Simulation summary

one additional Ca atom in an H-free amorphous SiOC network with 9% C (EF halfway between the valence and conduction band edges) was studied in DD-PBE0 on r2SCAN geometries (remark: not checked against measurements; the glass is a bond-switching model), where its most stable charge state equals 2 e.

Within a collision-limit estimate on PBE0-D3(BJ), the gas-phase reaction InH2(SMe) → InH2 + SMe (remark: not checked against measurements) is found to have a common logarithm of an upper bound on the high-pressure-limit rate constant in s⁻¹ at 200 °C of -15.3, a common logarithm of an upper bound on the high-pressure-limit rate constant in s⁻¹ at 300 °C of -9.6 and a common logarithm of an upper bound on the high-pressure-limit rate constant in s⁻¹ at 400 °C of -5.6.

Within optB88-vdW//rev-vdW-DF2, decomposition of adsorbed C₂H₅ to adsorbed CH₃ and adsorbed CH₂ on Al/Ni-terminated NiAl(110) (remark: not checked against measurements) is found to have a reaction energy with each species adsorbed separately of 0.91 eV.

Within one-shot HSE06 on r2SCAN+rVV10 orbitals and geometries, an unsupported (100) thin film of polar orthorhombic HfO₂ (space group Pmn21) with a thickness of 8 metal-atom layers (indexed with a = 3.4 Å, b = 5.1 Å, c = 3.8 Å, no adsorbates) (remark: this method missed its lab check; the k-mesh can miss a band edge) is found to have an ionization energy from the bulk VBM averaged over both surfaces of 6.50 eV.

The reaction ZnEt* → Zn* + Et* (further dissociation; following ZnEt2 → ZnEt* + Et*; the grafted Zn is bonded to three Ru of the surface) on uncovered Ru(0001) surface (surface cell area 1.01 nm²) was studied in transition-state theory on r2SCAN+rVV10 (remark: not checked against measurements), where its log10 of k in 1/s for the activated step at a temperature of 100 °C equals 7.5, its log10 of k in 1/s for the activated step at a temperature of 200 °C equals 8.5, its log10 of k in 1/s for the activated step at a temperature of 300 °C equals 9.1 and its log10 of k in 1/s for the activated step at a temperature of 400 °C equals 9.6.

an Re atom occupying an Ru site in amorphous Ru₅₀Ta₅₀ (site-averaged) was studied in r2SCAN meta-GGA (remark: a learned potential made the glass), where its Bader charge on the Re atom equals -0.69 e, its volume of the Bader basin of Re equals 17.7 Å^3, its μ(Re) equals 0.0 Bohr magnetons and its nearest-neighbor distance of Re equals 2.51 Å.

H2 adsorbed on hydroxylated monoclinic ZrO2(-111), with 4.5 bridging OH per nm², carrying the product of O-H* + Ru(EtCp)2 → O-Ru(EtCp)* + EtCpH (A = 1.33 nm², P = 10 Pa) was studied in transition-state theory on HSE06-D3(BJ)//r2SCAN+rVV10 (remark: not checked against measurements; the precursor's own reaction is doubtful), where its log₁₀ of the equilibrium fractional surface coverage of the undissociated molecule at 250 °C, reactions excluded equals -9.1.

An O atom (bonded to 1 In, 1 Ga and 1 Zn; 2.63 Å from the defect) at an O vacancy holding one H (charge +1; as H on metal; the missing O was bonded to 1 In, 1 Ga and 2 Zn; nearest metals Ga at 1.9 Å, Zn at 2.1 Å, Zn at 2.5 Å, In at 2.6 Å and Ga at 3.5 Å) in melt-quenched amorphous InGaZnO₄ (quench rate 3 K/ps) was studied in r2SCAN meta-GGA (remark: such values missed their lab check; a learned potential made the glass), where its NQCC C_Q for ¹⁷O equals 6.20 MHz and its asymmetry parameter of the nuclear quadrupole interaction equals 0.30.

Within G₀W₀@r2SCAN + r2SCAN relaxation energies, a Ta_{Be} center in wurtzite BeO (remark: not converged with the cell's size; spin-orbit coupling matters here, and is left out; less sure for a partly filled d or f shell; an unsure finite-size correction; the host's gap may be too narrow; not checked against measurements) is found to have a charge-state transition level (-/3-) referenced to the VBM of 9.03 eV.

Within LAK on r2SCAN+rVV10 geometries, 2H-MoSe2 (P63/mmc) with V on 2% of the Mo sites (3.2×10²⁰ cm⁻³) (bulk layered crystal, periodic array of neutral dopants, at the undoped r2SCAN+rVV10 lattice, no spin-orbit coupling) (remark: not checked against measurements) is found to have a band velocity at EF normalised to the undoped value after correction for band folding by the dopant array of 0.95, a band-unfolding weight on the Fermi surface of 76 %, a fraction of the band's weight on vanadium at the Fermi surface of 8.7 % and a host band weight on the substitution site before doping (at the Fermi surface) of 1.4 %.

Se on N's site in β-Si3N4 [P63/m] (on the N site with 3 Si neighbours at a mean 1.74 Å, net spin 1 μB at charge -2 and 0 μB at charge -3) was studied in HSE06 hybrid DFT (remark: it has rearranged away from the named sites; one charge is never the lowest (negative U); such barriers missed their lab check, and real ones can be far lower), where its Marcus barrier for electron capture in charge state -2 equals 0.00 eV and its Marcus barrier for hole capture in charge state -3 equals 2.14 eV.

Within scalar-relativistic CCSD(T), a pair of neutral Co and Pd atoms in vacuum (lowest electronic state found, head-on collision, vs. center-of-mass energy) (remark: not checked against measurements; less sure, as one determinant describes the pair poorly) is found to have a minimum internuclear distance at a collision energy of 1 eV of 1.786 Å, a minimum internuclear distance at a collision energy of 3 eV of 1.681 Å and a minimum internuclear distance at a collision energy of 10 eV of 1.500 Å.

Within rev-vdW-DF2, IrO/Ir(111) is found to have a Bader charge on the adsorbate (net) of -0.05 e, a ΔΦ (after minus before adsorption) at one adsorbate per 1.03 nm² of 0.37 eV and a highest harmonic vibrational frequency of the adsorbate of 922 cm^-1.

Tetrakis(dimethylamido)titanium adsorbed on a full inhibitor layer of acetic acid (bound by AcOH + OH* → C2H3O2* + H2O; 4.1 per nm²), less one molecule per cell, on amorphous TiO₂ surface with an OH density of 4.1 nm⁻² (A = 1.46 nm², P = 10 Pa) was studied in transition-state theory on HSE06-D3(BJ)//r2SCAN+rVV10 (remark: not checked against measurements; one patch of a glass that a learned potential made; with estimated vibrations), where its log₁₀ of the equilibrium fractional surface coverage of the undissociated molecule at 250 °C, reactions excluded equals -5.9.

the HCl/Si₀.₅Ge₀.₅(100) adsorption system, clean p(2×2) substrate with buckled dimers (associative (non-dissociative) adsorption at 0.82 nm⁻²) was studied in rev-vdW-DF2//r2SCAN+rVV10 (remark: the same calculation in r2SCAN+rVV10 missed its lab check; one random arrangement of the alloy; at best metastable, as a reacted form is lower in r2SCAN+rVV10), where its adsorption energy (negative if bound) equals -0.35 eV.

Within r2SCAN meta-GGA, Li on Al's site in Al [Fm-3m] (remark: the same calculation in PBEsol missed its lab check) is found to have a V_rel of 0.0 Å^3, a rate of change of formation energy with (111) in-plane biaxial tensile strain of 0 meV/% and a strain derivative of the defect formation energy under uniaxial tension along [100] of 0 meV/%.